First-principles data

sinoite (Si₂ON₂), phosphorus interstitial by r2SCAN, against HSE06's band edges → donor level below the CBM 4.11 eV, acceptor ionization energy ΔE_A from the valence band edge 3.46 eV, depth of the defect's deepest level from the nearer band edge 3.14 eV
HfPbO₃ (space group I4/m, No. 87), (100) facet by r2SCAN → E_surf 0.43 J/m^2
Ir3Ge (space group I4/mcm), (101) surface by the study of adsorption in the RPA (on RPBE's orbitals and structures) → E_top − E_other for CO (RPA, most favorable other site) -0.50 eV
NbAlCa₂O₆ (space group P2₁/c, No. 14) by r2SCAN+rVV10 → shear modulus μ 112 GPa, Young's modulus (Y) 282 GPa
In₃La₇ (space group Cmmm, No. 65) by r2SCAN+rVV10 → crystal density 6.87 g/cm³, energy above the convex hull of competing phases 40 meV atom⁻¹, atomization energy per atom 4.17 eV/atom, density of states at the Fermi level 1.13 per eV per atom
BeCdGe2As4 (space group I-4), (100) surface by RPBE → RPBE adsorption energy of H 0.37 eV
rock-salt PbTe by r2SCAN+rVV10 → crystal density 8.13 g/cm³, energy above the convex hull of competing phases -282 meV atom⁻¹, atomization energy per atom 3.29 eV/atom [experiment: density 8.16 g/cm³ (300 K), cohesive energy 465 kJ/mol, or 2.41 eV per atom (heats of formation)]
La₂SrO₄ (space group Fd-3m, No. 227) by HSE06 → heat of formation -3.25 eV/atom
CuCa₂O₂Cl₂ (space group I4/mmm, No. 139) by r2SCAN+rVV10 → compression modulus 70 GPa
Cs2Gd6N2Te7 (space group C2/m) by r2SCAN+rVV10 → heat of formation -1.73 eV/atom
CuGeAsTe (space group Pmn21) by r2SCAN+rVV10 → magnetic moment 0.00 μ_B/atom
Be7Cd8SnSi16As32 (space group I-4) by r2SCANh → computed electronic band gap 0.30 eV
HgMg₄S₅ (space group R3m, No. 160) by r2SCAN → average volume per atom 23.3 Å3/atom
AlAuTi₂ (space group P4/mmm, No. 123) by r2SCAN (remark: the magnetic order is undecided) → magnetic moment 0.52 μ_B/atom
Al₇GaO₁₂ (space group R-3, No. 148), (0001) facet by r2SCAN → ionization energy 6.69 eV
In₅La₃O₁₂ (space group Ia-3d, No. 230) by r2SCAN → compression modulus 131 GPa
CuSr (space group P6₃/mmc, No. 194) by r2SCAN+rVV10 → shear modulus μ 11 GPa, Young's modulus (Y) 29 GPa
In₂ZnGeN₄ (space group I-42m, No. 121) by HSE06 → computed minimum direct band gap 1.58 eV, crystal density 6.59 g/cm³, energy above the convex hull of competing phases 84 meV atom⁻¹
AlGa₆La₂ (space group C2/m, No. 12), spin polarisation off by r2SCAN → average volume per atom 20.6 Å3/atom
SrZnGe2 (space group Cmcm), (111) surface by r2SCAN → work function 3.46 eV
IrBe₈Zn₇S₁₆ (space group P1, No. 1) by r2SCAN → crystal density 3.76 g/cm³, energy above the convex hull of competing phases 131 meV atom⁻¹, atomization energy per atom 3.90 eV/atom
Cd₄OS₃ (space group Pmn2₁, No. 31) by HSE06+D3 → average volume per atom 22.0 Å3/atom
AuRh₂La₂ (space group P4/mbm, No. 127) by r2SCAN → average volume per atom 22.3 Å3/atom
AlZn₂AgSe₄ (space group I-42m, No. 121) by HSE06 with spin-orbit coupling → computed electronic band gap 2.18 eV